Simulation summary

CuSc3 (No. 62) by r²SCAN => energy of formation -0.13 eV/atom
Mg2Si5N8 (Cc) by r²SCAN => energy of formation -1.27 eV/atom
InSbTe (No. 62) by r2SCAN+rVV10 => energy of formation -0.30 eV/atom
Ag2Ca3Sn3 (No. 63) by r²SCAN => energy of formation -0.58 eV/atom